{"formula": "diamond cubic silicon", "case": "selenium–gold defect pair (Se_Si–Au_Si), spin-polarized, total moment 2 μB at charge state +1 and 1 μB at charge state 0", "xc": "r²SCAN", "remark": "the spin is unsure; such values missed their lab check", "luminescence band width at 0 K for capture of a hole by the defect with charge 0 [eV]": 0.11}